| Compound | System | Functional | Remark | Result |
|---|---|---|---|---|
| free-standing HfO₂ slab (parent phase: polar orthorhombic Pca21, orientation: (101), cation layers: 8) | slab at +1.5% equibiaxial strain, polar axis along [001], coverage of 1 OH⁻ (positive face) and 1 H⁺ (negative face) per 37 Å² | r2SCAN+rVV10 | not checked against measurements | deviation of the cation interplanar spacing d_1,2 from its bulk value (planes indexed from the surface with positive polarization charge) -23.6 %; deviation of the cation interplanar spacing d_2,3 from its bulk value (planes indexed from the surface with positive polarization charge) 9.1 %; deviation of the cation interplanar spacing d_3,4 from its bulk value (planes indexed from the surface with positive polarization charge) -2.4 %; deviation of the cation interplanar spacing d_4,5 from its bulk value (planes indexed from the surface with positive polarization charge) 1.7 %; deviation of the cation interplanar spacing d_5,6 from its bulk value (planes indexed from the surface with positive polarization charge) -2.1 %; deviation of the cation interplanar spacing d_6,7 from its bulk value (planes indexed from the surface with positive polarization charge) 6.1 % |
| m-ZrO₂ (011) slab in vacuum (P21/c, 12 cation layers) | adsorbate-free | r2SCAN+rVV10 | this method missed its lab check | relative change in interlayer spacing from the bulk value for cation layers 1 and 2 (layer 1 at the surface, mean of the two faces) -17.1 %; relative change in interlayer spacing from the bulk value for cation layers 2 and 3 (layer 1 at the surface, mean of the two faces) 5.8 %; relative change in interlayer spacing from the bulk value for cation layers 3 and 4 (layer 1 at the surface, mean of the two faces) -2.8 %; relative change in interlayer spacing from the bulk value for cation layers 4 and 5 (layer 1 at the surface, mean of the two faces) 0.9 %; relative change in interlayer spacing from the bulk value for cation layers 5 and 6 (layer 1 at the surface, mean of the two faces) -0.7 %; relative change in interlayer spacing from the bulk value for cation layers 6 and 7 (layer 1 at the surface, mean of the two faces) 0.2 % |
| a free-standing (110) film of 8 cation layers cut from monoclinic (P21/c) Hf0.5Zr0.5O2 | Hf and Zr in alternate planes, at +1.5% biaxial strain, bare | r2SCAN+rVV10 | this method missed its lab check | interlayer relaxation between cation layers 1 and 2 relative to the bulk (numbered from the surface with the higher vacuum level) -17.9 %; interlayer relaxation between cation layers 2 and 3 relative to the bulk (numbered from the surface with the higher vacuum level) 7.8 %; interlayer relaxation between cation layers 3 and 4 relative to the bulk (numbered from the surface with the higher vacuum level) -5.8 %; interlayer relaxation between cation layers 4 and 5 relative to the bulk (numbered from the surface with the higher vacuum level) 3.2 %; interlayer relaxation between cation layers 5 and 6 relative to the bulk (numbered from the surface with the higher vacuum level) -5.8 %; interlayer relaxation between cation layers 6 and 7 relative to the bulk (numbered from the surface with the higher vacuum level) 7.5 % |
| freestanding rutile-type TiO₂ (P42/mnm) nanosheet with (101) faces and a thickness of 6 cation layers | both faces substituted, each with 2 × (NH instead of O) per 50 Å², 2×1 cell | r2SCAN+rVV10 | not checked against measurements | relative change in interlayer spacing from the bulk value for cation layers 1 and 2 (layer 1 at the surface, mean of the two faces) -4.2 %; relative change in interlayer spacing from the bulk value for cation layers 2 and 3 (layer 1 at the surface, mean of the two faces) 0.1 %; relative change in interlayer spacing from the bulk value for cation layers 3 and 4 (layer 1 at the surface, mean of the two faces) -0.4 % |